## OH-terminated α-cristobalite SiO₂(101) with 4.9 single Si-OH groups per nm², band of the O-H stretch of weakly hydrogen-bonded OH bonded to Si (the lower in wavenumber of 2 such; one mode per cell) at the reacting site before the step O-HfI3* + H2O → O-HfI2(OH)* + HI (earlier: HfI4 binds at O-H and loses I as HI), computational cell 1.6 nm² in area
DFT-PBEsol results
remark: such values missed their lab check in r2SCAN+rVV10
harmonic wavenumber: 3471 cm-1